C18H26F12HgN2P2S2 (space group P-1) / r2SCAN+rVV10 / ⟨q_Bader⟩(F) -0.83 e
Zr5BBi3 (space group P6_3/mcm) / DFT (r2SCAN) / ⟨q_Bader⟩(Zr) 1.21 e / ⟨q_Bader⟩(B) -1.82 e / ⟨q_Bader⟩(Bi) -1.42 e
Sc5ZrAl3 (space group P63/mcm) / DFT (r2SCAN) / ⟨q_Bader⟩(Sc) 1.23 e / ⟨q_Bader⟩(Zr) 0.47 e / ⟨q_Bader⟩(Al) -2.21 e
Y2Pt2Si (space group C2/c) / DFT (r2SCAN) / ⟨q_Bader⟩(Y) 1.72 e / ⟨q_Bader⟩(Pt) -1.65 e / ⟨q_Bader⟩(Si) -0.15 e
CaPt2Ga4 (space group Pnma) / DFT (r2SCAN) / ⟨q_Bader⟩(Ca) 1.37 e / ⟨q_Bader⟩(Pt) -1.46 e / ⟨q_Bader⟩(Ga) 0.39 e
Sr2AgSn3 (space group Pmm2) / DFT (r2SCAN) / ⟨q_Bader⟩(Sr) 1.41 e / ⟨q_Bader⟩(Ag) -0.68 e / ⟨q_Bader⟩(Sn) -0.72 e
Cu2O3 (space group Ia-3) / DFT (r2SCAN) / ⟨q_Bader⟩(Cu) 1.38 e / ⟨q_Bader⟩(O) -0.92 e
Ba4PAt3 (space group Cmmm) / r2SCAN+rVV10 / ⟨q_Bader⟩(Ba) 1.21 e / ⟨q_Bader⟩(P) -2.04 e / ⟨q_Bader⟩(At) -0.93 e